Simulation summary

With PBEsol, we obtain for the (101̄0) surface of trigonal Ti₆In₂O (space group P3̄m1) (film thickness 10.2 Å) a theoretical electronic band gap of 0.00 eV.